Simulation summary

tetragonal Al2Ni9As (space group P4/mmm, tetragonal) by r²SCAN with spin–orbit coupling -> magnetocrystalline anisotropy energy per unit volume 0.075 MJ/m³, magnetic anisotropy energy (MAE) 0.0077 meV per magnetic atom
monoclinic ZnBaAs (space group C2/m, monoclinic) by r²SCAN+rVV10 -> perceptual lightness L* 67, CIELAB a* -2, CIELAB yellow-blue coordinate b* -3, CIELAB chroma C* 3